Calculated properties

When hexagonal RbV<sub>3</sub>F<sub>9</sub> (space group P6/mmm, #191) is calculated with r2SCAN+U, the interband ε2 (3 eV) is 0.01 and the interband ε2 (5 eV) is 0.13.
We ran r2SCAN on V (space group Fd-3m) and found that its interband ε2 (3 eV) is 22 and its interband ε2 (5 eV) is 9.2.
When monoclinic YIr<sub>3</sub>P<sub>2</sub> (space group C2/m, #12) is calculated with r2SCAN, the interband ε2 (3 eV) is 16 and the interband ε2 (5 eV) is 11.
When La4BiPSe2 (space group P2/m) is calculated with r2SCAN+rVV10, the interband ε2 (0.5 eV) is 11, the interband ε2 (0.75 eV) is 8.0, the interband ε2 (1 eV) is 3.8, the interband ε2 (1.25 eV) is 1.9, the interband ε2 (1.5 eV) is 1.4 and the interband ε2 (2 eV) is 3.8.